DFT results

| Crystal | System | Functional | Shortest Cu-Cu bond distance [Å] | Longest Cu–Cu bond length [Å] |
|---|---|---|---|---|
| clean (111) surface of copper | surface Cu atom (bonded to 9 Cu; level with the surface's top heavy atom; one of 16 alike) | r2SCAN+rVV10 | 2.50 | 2.52 |